DFT results

One He atom in F-doped silicon oxide (SiOF) with 7 at.% F (amorphous Si$_{36}$F$_8$O$_{68}$ model) (at one cell's lowest site, centred 3.16 Å from the nearest atom of the undisturbed glass, closest contact He to O 3.16 Å, at rest) was studied in r2SCAN+rVV10 (remark: the glass is a bond-switching model), where its harmonic wavenumber of the guest with the glass held still (highest mode) equals 90 cm-1.
One Cl2 molecule in porous organosilicate glass (SiCOH) with a CH3:Si ratio of 2:3 (Si$_{27}$C$_{18}$O$_{45}$H$_{54}$ model) (at one cell's lowest site, centred 3.2 Å from the nearest atom of the undisturbed glass, closest contact Cl to H 2.79 Å, at rest) was studied in r2SCAN+rVV10 (remark: the glass is a bond-switching model; for the intact gas, which may also react with the glass), where its harmonic wavenumber of the guest with the glass held still (highest mode) equals 540 cm-1, its harmonic wavenumber of the guest with the glass held still (2nd highest mode) equals 80 cm-1, its harmonic wavenumber of the guest with the glass held still (3rd highest mode) equals 70 cm-1, its harmonic wavenumber of the guest with the glass held still (4th highest mode) equals 50 cm-1, its harmonic wavenumber of the guest with the glass held still (5th highest mode) equals 40 cm-1 and its harmonic wavenumber of the guest with the glass held still (6th highest mode) equals 40 cm-1.
Within r2SCAN+rVV10, one H2 molecule in hydrogenated amorphous silicon carbonitride (a-SiCN:H, 21 at.% H, Si$_{46}$N$_{32}$C$_{26}$H$_{28}$ cell) (at one cell's bottleneck, in a ring of 11 Si, 5 C and 6 N atoms, centred 1.87 Å from the nearest atom of the undisturbed glass, closest contact H to H 1.88 Å, at the transition state) (remark: the glass is a bond-switching model; for the intact gas, which may also react with the glass) is found to have a harmonic wavenumber of the guest with the glass held still (highest mode) of 4350 cm-1, a harmonic wavenumber of the guest with the glass held still (2nd highest mode) of 620 cm-1, a harmonic wavenumber of the guest with the glass held still (3rd highest mode) of 410 cm-1, a harmonic wavenumber of the guest with the glass held still (4th highest mode) of 390 cm-1 and a harmonic wavenumber of the guest with the glass held still (5th highest mode) of 340 cm-1.
Within r2SCAN+rVV10, one triplet O2 molecule in a-SiO$_2$ (normal density, bond-switching model) (at one cell's bottleneck, in a ring of 7 Si and 7 O atoms, centred 2.36 Å from the nearest atom of the undisturbed glass, closest contact O to O 2.48 Å, at the transition state) (remark: the glass is a bond-switching model; the search can miss sites where the gas takes an electron or reacts) is found to have a harmonic wavenumber of the guest with the glass held still (highest mode) of 1610 cm-1, a harmonic wavenumber of the guest with the glass held still (2nd highest mode) of 280 cm-1, a harmonic wavenumber of the guest with the glass held still (3rd highest mode) of 270 cm-1, a harmonic wavenumber of the guest with the glass held still (4th highest mode) of 150 cm-1 and a harmonic wavenumber of the guest with the glass held still (5th highest mode) of 130 cm-1.
One CH4 molecule in carbon-doped oxide (SiCOH) with one CH3 for every three Si (amorphous Si$_{30}$C$_{10}$O$_{55}$H$_{30}$ model) (at one cell's bottleneck, centred 1.69 Å from the nearest atom of the undisturbed glass, closest contact H to H 1.99 Å, at the transition state) was studied in r2SCAN+rVV10 (remark: the glass is a bond-switching model; a lower path may be missing), where its harmonic wavenumber of the guest with the glass held still (7th highest mode) equals 1340 cm-1, its harmonic wavenumber of the guest with the glass held still (8th highest mode) equals 1330 cm-1, its harmonic wavenumber of the guest with the glass held still (9th highest mode) equals 1320 cm-1, its harmonic wavenumber of the guest with the glass held still (10th highest mode) equals 410 cm-1, its harmonic wavenumber of the guest with the glass held still (11th highest mode) equals 310 cm-1 and its harmonic wavenumber of the guest with the glass held still (12th highest mode) equals 260 cm-1.
One N2 molecule in organosilicate glass (SiCOH) with CH2 as a quarter of its bridges (modelled as Si32C16O48H32) (at one cell's bottleneck, in a ring of 7 Si, 1 C and 6 O atoms, centred 1.53 Å from the nearest atom of the undisturbed glass, closest contact N to H 2.38 Å, at the transition state) was studied in r2SCAN+rVV10 (remark: the glass is a bond-switching model; the top is approximate, as no saddle converged), where its harmonic wavenumber of the guest with the glass held still (highest mode) equals 2490 cm-1, its harmonic wavenumber of the guest with the glass held still (2nd highest mode) equals 270 cm-1, its harmonic wavenumber of the guest with the glass held still (3rd highest mode) equals 240 cm-1, its harmonic wavenumber of the guest with the glass held still (4th highest mode) equals 190 cm-1 and its harmonic wavenumber of the guest with the glass held still (5th highest mode) equals 160 cm-1.
One H2 molecule in hydrogenated amorphous carbon (a-C:H) with 36% H (modelled as C96H54) (at one cell's bottleneck, in a ring of 21 C atoms, centred 1.46 Å from the nearest atom of the undisturbed glass, closest contact H to H 1.82 Å, at the transition state) was studied in r2SCAN+rVV10 (remark: the glass is a bond-switching model), where its harmonic wavenumber of the guest with the glass held still (highest mode) equals 4430 cm-1, its harmonic wavenumber of the guest with the glass held still (2nd highest mode) equals 810 cm-1, its harmonic wavenumber of the guest with the glass held still (3rd highest mode) equals 390 cm-1, its harmonic wavenumber of the guest with the glass held still (4th highest mode) equals 340 cm-1 and its harmonic wavenumber of the guest with the glass held still (5th highest mode) equals 260 cm-1.
Within r2SCAN+rVV10, one H2 molecule in organosilicate glass (SiCOH) with one methyl group to each Si (modelled as Si22C22O33H66) (at one cell's bottleneck, centred 1.28 Å from the nearest atom of the undisturbed glass, closest contact H to H 2.20 Å, at the transition state) (remark: the glass is a bond-switching model) is found to have a harmonic wavenumber of the guest with the glass held still (highest mode) of 4390 cm-1, a harmonic wavenumber of the guest with the glass held still (2nd highest mode) of 400 cm-1, a harmonic wavenumber of the guest with the glass held still (3rd highest mode) of 350 cm-1, a harmonic wavenumber of the guest with the glass held still (4th highest mode) of 300 cm-1 and a harmonic wavenumber of the guest with the glass held still (5th highest mode) of 190 cm-1.
One CH4 molecule in hydrogen-free silicon oxycarbide glass with 9 atomic percent carbon (simulated as Si$_{42}$C$_{10}$O$_{64}$) (at one cell's bottleneck, in a ring of 9 Si and 9 O atoms, centred 2.44 Å from the nearest atom of the undisturbed glass, closest contact H to O 2.21 Å, at the transition state) was studied in r2SCAN+rVV10 (remark: the glass is a bond-switching model), where its harmonic wavenumber of the guest with the glass held still (13th highest mode) equals 260 cm-1 and its harmonic wavenumber of the guest with the glass held still (14th highest mode) equals 220 cm-1.
One CH4 molecule in amorphous SiO2 with one OH group to six Si (modelled as Si36O75H6) (at one cell's bottleneck, centred 0.54 Å from the nearest atom of the undisturbed glass, closest contact H to O 2.27 Å, at the transition state) was studied in r2SCAN+rVV10 (remark: the glass is a bond-switching model), where its harmonic wavenumber of the guest with the glass held still (7th highest mode) equals 1330 cm-1, its harmonic wavenumber of the guest with the glass held still (8th highest mode) equals 1320 cm-1, its harmonic wavenumber of the guest with the glass held still (9th highest mode) equals 1320 cm-1, its harmonic wavenumber of the guest with the glass held still (10th highest mode) equals 360 cm-1, its harmonic wavenumber of the guest with the glass held still (11th highest mode) equals 310 cm-1 and its harmonic wavenumber of the guest with the glass held still (12th highest mode) equals 250 cm-1.
One CO molecule in hydrogenated amorphous silicon nitride (SiN:H) with 20% H (modelled as Si44N62H26) (at one cell's lowest site, centred 2.07 Å from the nearest atom of the undisturbed glass, closest contact C to H 2.00 Å, at rest) was studied in r2SCAN+rVV10 (remark: the glass is a bond-switching model; for the intact gas, which may also react with the glass), where its harmonic wavenumber of the guest with the glass held still (highest mode) equals 2130 cm-1, its harmonic wavenumber of the guest with the glass held still (2nd highest mode) equals 280 cm-1, its harmonic wavenumber of the guest with the glass held still (3rd highest mode) equals 210 cm-1, its harmonic wavenumber of the guest with the glass held still (4th highest mode) equals 190 cm-1, its harmonic wavenumber of the guest with the glass held still (5th highest mode) equals 150 cm-1 and its harmonic wavenumber of the guest with the glass held still (6th highest mode) equals 80 cm-1.
Within r2SCAN+rVV10, one CH4 molecule in amorphous SiBCN with 8 at.% H (Si$_{28}$B$_{24}$N$_{54}$C$_8$H$_{10}$ model) (at one cell's bottleneck, in a ring of 5 Si, 3 B, 2 C and 6 N atoms, centred 1.58 Å from the nearest atom of the undisturbed glass, closest contact H to B 1.81 Å, at the transition state) (remark: the glass is a bond-switching model; for the intact gas, which may also react with the glass) is found to have a harmonic wavenumber of the guest with the glass held still (13th highest mode) of 360 cm-1 and a harmonic wavenumber of the guest with the glass held still (14th highest mode) of 200 cm-1.
One HF molecule in amorphous SiOCN with 11 at.% H (Si$_{40}$O$_{40}$N$_{18}$C$_{10}$H$_{14}$ model) (at one cell's lowest site, centred 1.73 Å from the nearest atom of the undisturbed glass, closest contact H to N 1.68 Å, at rest) was studied in r2SCAN+rVV10 (remark: the glass is a bond-switching model; for the intact gas, which may also react with the glass), where its harmonic wavenumber of the guest with the glass held still (highest mode) equals 2980 cm-1, its harmonic wavenumber of the guest with the glass held still (2nd highest mode) equals 960 cm-1, its harmonic wavenumber of the guest with the glass held still (3rd highest mode) equals 890 cm-1, its harmonic wavenumber of the guest with the glass held still (4th highest mode) equals 210 cm-1, its harmonic wavenumber of the guest with the glass held still (5th highest mode) equals 180 cm-1 and its harmonic wavenumber of the guest with the glass held still (6th highest mode) equals 110 cm-1.
Within r2SCAN+rVV10, one H2O molecule in vitreous HfO$_2$ (at one cell's lowest site, centred 2.08 Å from the nearest atom of the undisturbed glass, closest contact H to O 1.43 Å, at rest) (remark: a learned potential made the glass; bonds of the glass change; for the intact gas, which may also react with the glass) is found to have a harmonic wavenumber of the guest with the glass held still (highest mode) of 2920 cm-1, a harmonic wavenumber of the guest with the glass held still (2nd highest mode) of 2410 cm-1, a harmonic wavenumber of the guest with the glass held still (3rd highest mode) of 1570 cm-1, a harmonic wavenumber of the guest with the glass held still (4th highest mode) of 1190 cm-1, a harmonic wavenumber of the guest with the glass held still (5th highest mode) of 1040 cm-1 and a harmonic wavenumber of the guest with the glass held still (6th highest mode) of 760 cm-1.
One Ne atom in vitreous Si$_4$O$_5$N$_2$ (at one cell's lowest site, centred 2.74 Å from the nearest atom of the undisturbed glass, closest contact Ne to O 2.77 Å, at rest) was studied in r2SCAN+rVV10 (remark: a learned potential made the glass), where its harmonic wavenumber of the guest with the glass held still (highest mode) equals 120 cm-1, its harmonic wavenumber of the guest with the glass held still (2nd highest mode) equals 70 cm-1 and its harmonic wavenumber of the guest with the glass held still (3rd highest mode) equals 40 cm-1.
One HF molecule in hydrogenated amorphous silicon carbonitride (a-SiCN:H, 39 at.% H, Si$_{36}$N$_{22}$C$_{28}$H$_{54}$ cell) (at one cell's bottleneck, centred 2.02 Å from the nearest atom of the undisturbed glass, closest contact H to H 1.86 Å, at the transition state) was studied in r2SCAN+rVV10 (remark: the glass is a bond-switching model; for the intact gas, which may also react with the glass; a lower path may be missing), where its harmonic wavenumber of the guest with the glass held still (highest mode) equals 3810 cm-1, its harmonic wavenumber of the guest with the glass held still (2nd highest mode) equals 490 cm-1, its harmonic wavenumber of the guest with the glass held still (3rd highest mode) equals 220 cm-1, its harmonic wavenumber of the guest with the glass held still (4th highest mode) equals 160 cm-1 and its harmonic wavenumber of the guest with the glass held still (5th highest mode) equals 80 cm-1.